Formula, Symmetry, System, Functional, Remark, Result
Hf2ZrSe3Te3, P3m1, "Ti substituting for Hf (site 2 of 2), 1 in 8", LDA, doubtful: it includes the strain energy of another functional's geometry, energy of substitution 0.49 eV
ThPd4Al8 intermetallic, C2/m, "neutral aluminum monovacancy (10-fold site), cell size N_atoms = 26", PBEsol, -, density of states within about 0.4 eV of the Fermi energy 0.368 states/eV per atom